[LDA] ordered Na0.5Li0.5S in P63/mmc: volume per atom = 18 Å^3/atom
[PBEsol] BaTiO3 in Amm2: calculated electronic band gap = 2.1 eV [experimental value: BaTiO3 (tetragonal, P4mm): band gap = 3.26 eV (298 K)]
[MACE-MPA-0 (machine-learned potential)] GeZrO4 in Pc: softest optical mode frequency at q = 0 (negative if unstable) = 89.05 cm^-1
[r2SCAN+D3(BJ)] SnPbS4 in P3m1: density = 5.306 g/cm^3, average nearest-neighbor distance ⟨dNN⟩ = 2.623 angstrom, a = 3.731 angstrom, c lattice constant = 11.79 angstrom, Pb-site bond length averaged over the 6 nearest neighbours = 2.658 angstrom